Simulation summary

crystal; symmetry; functional; average interband ε₂ between 800 and 2500 nm
intermetallic MgIrSn3; C2/m, #12; r²SCAN; 40
intermetallic Ti2NbRu3; P4/mmm, #123; r²SCAN; 39
Ba10Ge7O3; P-6m2, #187; r²SCAN; 12
intermetallic Ca3AuZn8; R3m, #160; r²SCAN; 57
intermetallic Ca3Rh2Bi4; C2/m, #12; r2SCAN+rVV10; 32
lanthanum cobalt ruthenium germanide (LaCoRuGe2); I-4m2, #119; r²SCAN; 22
strontium copper aluminum germanide (Sr2Cu3AlGe4); P-4m2, #115; r²SCAN; 18
calcium yttrium platinum phosphide (Ca2YPt7P3); I-4m2, #119; r²SCAN; 32
intermetallic Ca3Pd7Zn2; R-3m, #166; r²SCAN; 38
scandium platinum germanide (Sc3Pt4Ge4); Immm, #71; r²SCAN; 15
intermetallic ScCoAl4; Cmcm, #63; r²SCAN; 38
strontium calcium germanide (SrCaGe3); Cmcm, #63; r²SCAN; 17
intermetallic ScAg7; Fm-3m, #225; r²SCAN; 52
lanthanum iridium antimonide (LaIrSb); P-62m, #189; r²SCAN; 17
Hf3Rh4Cu; Pmmm; r²SCAN; 24
barium calcium palladium antimonide (Ba2CaPd3Sb4); P-4m2, #115; r2SCAN+rVV10; 22